Computed values

Task: estimate the r2SCAN result for Ag3CuSe2 [I4132].
Answer: E(VB) − E(VB−1) 0.00 eV

Q: What does r2SCAN+rVV10 give for Al₂Se₂S [Imm2, no. 44]?
A: The E(VB) − E(VB−1) is 0.68 eV.

Task: estimate the r2SCAN result for BaK₂GeO₄ [I4̄, no. 82].
Answer: E(VB) − E(VB−1) 0.00 eV

Q: What does r2SCAN give for SrB₄O₆F₂ [P1̄, no. 2]?
A: The E(VB) − E(VB−1) is 0.00 eV.

Task: estimate the r2SCAN+rVV10 result for AlGaBaSe₄ [P4/nbm, no. 125].
Answer: E(VB) − E(VB−1) 0.00 eV

Q: What does r2SCAN give for CuCaAsO₄ [Imma, no. 74]?
A: The E(VB) − E(VB−1) is 0.74 eV.

Task: estimate the r2SCAN+rVV10 result for CsRb3Tl2Br6 [C2/m].
Answer: E(VB) − E(VB−1) 0.00 eV

Q: What does r2SCAN+rVV10 give for CdMgCs₂Br₆ [R3̄m, no. 166]?
A: The E(VB) − E(VB−1) is 0.01 eV.

Task: estimate the r2SCAN+rVV10 result for Fr2Tl3Br5 [C2/m].
Answer: E(VB) − E(VB−1) 0.11 eV

Task: estimate the r2SCAN+rVV10 result for Zn₂MgTe₃ [Cc, no. 9].
Answer: E(VB) − E(VB−1) 0.00 eV

Q: What does r2SCAN give for AlMgKH₆ [P312, no. 149]?
A: The E(VB) − E(VB−1) is 0.00 eV.

Q: What does r2SCAN+rVV10 give for BiAl₂Sb [I4̄2d, no. 122]?
A: The E(VB) − E(VB−1) is 0.00 eV.